Computed values

According to GW (G₀W₀@HSE06), CSe2 [Pbcn] has a computed direct gap E$_g$,dir of 4.828 eV.
According to PBEsol, ScRhIn$_5$ [P4/mmm, tetragonal] has a mean density of states in a window of roughly ±0.2 eV centred on E$_F$ of 0.326 states/eV per atom, a VRH shear modulus G of 34.65 GPa, a Hill Young's modulus E$_H$ of 91.42 GPa, a single-crystal elastic constant C11 of 138.5 GPa, a single-crystal elastic constant C12 of 48.08 GPa and a single-crystal elastic constant C13 of 63.14 GPa.
At the PBEsol level, Na$_3$RhO$_4$ [I4/mmm, tetragonal] shows a mean density of states in a window of roughly ±0.2 eV centred on E$_F$ of 0.568 states/eV per atom, a spin polarisation in the vicinity of the Fermi level of 93.61 % and a largest on-site spin moment of 0.756 μB.
At the LDA level, Cr$_2$NiAg [P4/mmm, tetragonal] shows a cell volume per atom of 12.1 A^3/atom.
At the PBEsol level, Fe$_7$Al$_2$ [P-3m1, trigonal] shows a total magnetic moment per atom of 1.55 μB/atom.
At the LDA level, CdZnSnO$_4$ [P2/m, monoclinic] shows a computed energy band gap of 0.73 eV.
According to PBEsol, Zn6SSe4Te [P3m1] has a unit cell dimension a of 4.002 angstrom, a c-axis length of 19.72 angstrom, a ρ of 5.269 g cm⁻³ and a mean distance to the closest neighbouring atom of 2.430 angstrom.
At the r²SCAN level, TiAuAl [P6$_3$/mmc, hexagonal] (+0.75% biaxial strain in the (10-10) plane) shows a cell volume per atom of 16.4 A^3/atom.
According to PBEsol, ThCr$_2$Ge$_2$ [I4/mmm, tetragonal] (at 2.5 GPa) has a total magnetic moment per atom of 0.00 μB/atom.
At the HSE06 level, VCu$_3$ [Pm-3m, cubic] (on the lattice of VIr3) shows a computed energy band gap of 0.00 eV.
According to r²SCAN+D3(BJ), In4Se5S3 [Cm] (Cm order with 52% unlike pairs) has a computed energy band gap of 0.57 eV.
According to r²SCAN, MoGaO$_2$ [R-3m, rhombohedral] has a unit cell dimension a of 2.771 angstrom, a c-axis length of 20.42 angstrom, a ρ of 7.254 g cm⁻³ and a mean distance to the closest neighbouring atom of 2.056 angstrom.